First-principles data

## Al$_{2}$FePd$_{6}$ [Fmmm]
DFT-PBEsol results
magnetization M: 0.41 μB/atom

## monoclinic gadolinium niobate, -1% uniaxial strain along [010]
DFT-PBEsol results
magnetization M: 1.17 μB/atom

## CePd2Zn3 [#191], same cell size and shape as CeFe2Zn3
PBEsol+SOC results
magnetization M: 0.00 μB/atom

## Hf2TiVO8 [Pmm2], at 4.5 GPa
DFT-r2SCAN results
magnetization M: 0.08 μB/atom